## α-Ga2O3 in R-3c, +2.4% biaxial strain in the (0001) plane
GW (G₀W₀@PBE) results
computed band gap: 4.06 eV
observed: unstrained Ga2O3 (α, corundum, R-3c): band gap 5.1 eV

## orthorhombic tantalum tungsten selenide (TaW₃Se₈) in Pmm2, +3% biaxial strain in the (010) plane
PBE+D3(BJ) results
computed band gap: 0.00 eV

## hexagonal cobalt niobium sulfide (CoNb₃S₆) in P6₃22
DFT-LDA results
computed band gap: 0.00 eV
observed: band gap 0 eV (metallic, no gap)

## CrMnO4 in P21/m
DFT (PBEsol) results
computed band gap: 0.00 eV